When tetragonal RuCuBe2 (No. 123) is calculated with PBEsol, the net magnetic moment μ is 0.00 μB per atom.

When B82 Ni2In is calculated with r2SCAN, the net magnetic moment μ is 0.00 μB per atom.

When tetragonal La2RhO2 (No. 139) is calculated with r2SCAN (remark: the magnetic order is undecided), the net magnetic moment μ is 0.02 μB per atom.

When rhombohedral SrHgO2 (No. 166) is calculated with HSE06, the net magnetic moment μ is 0.00 μB per atom.

When hexagonal BaMg2Al3 (No. 191) is calculated with PBEsol, the net magnetic moment μ is 0.00 μB per atom.

When orthorhombic BaRu2Ga2 (No. 70) is calculated with PBEsol, the net magnetic moment μ is 0.00 μB per atom.

When trigonal Cs4PbSbF3 (No. 156) is calculated with rev-vdW-DF2, the net magnetic moment μ is 0.00 μB per atom.

We ran r2SCAN+rVV10 on Cs2AlBS4 (P-1) and found that its net magnetic moment μ is 0.00 μB per atom.

When monoclinic magnesium azide (No. 12) is calculated with r2SCAN+rVV10, the net magnetic moment μ is 0.00 μB per atom.

When Ti2Ge2SbTe (P4mm) is calculated with r2SCAN, the net magnetic moment μ is 0.00 μB per atom.

We ran r2SCAN+rVV10 on trigonal ThMg2C2 (No. 164) and found that its net magnetic moment μ is 0.00 μB per atom.

When cubic Zr3CdC (No. 221) is calculated with PBEsol, the net magnetic moment μ is 0.00 μB per atom.

We ran HSE06 on tetragonal Nd2Ti2O5Se2 (No. 139) (remark: 4f moments left out) and found that its net magnetic moment μ is 0.00 μB per atom.

When trigonal AgPbSI (No. 156) is calculated with r2SCAN, the net magnetic moment μ is 0.00 μB per atom.

We ran r2SCAN on hexagonal KPd3P4 (No. 191) and found that its net magnetic moment μ is 0.00 μB per atom.

When cubic YPd3H (No. 221) is calculated with r2SCAN, the net magnetic moment μ is 0.00 μB per atom.

When rhombohedral MgIn2GeO6 (No. 146) is calculated with r2SCAN, the net magnetic moment μ is 0.00 μB per atom.

When Be2SiSe4 (I-4) is calculated with r2SCAN, the net magnetic moment μ is 0.00 μB per atom.

When orthorhombic bismuth selenoiodide (No. 59) is calculated with r2SCAN+rVV10, the net magnetic moment μ is 0.00 μB per atom.

We ran r2SCAN on Zr6RhPb2 (P-62m) and found that its net magnetic moment μ is 0.00 μB per atom.

When tetragonal Tl-2201 is calculated with r2SCAN, the net magnetic moment μ is 0.00 μB per atom.

When monoclinic LaTiNbO6 (No. 7) is calculated with r2SCAN, the net magnetic moment μ is 0.00 μB per atom.

When orthorhombic tin monoxide (No. 45) is calculated with optB86b-vdW, the net magnetic moment μ is 0.00 μB per atom.

When orthorhombic CsLuCdTe2Se (No. 63) is calculated with r2SCAN+rVV10, the net magnetic moment μ is 0.00 μB per atom.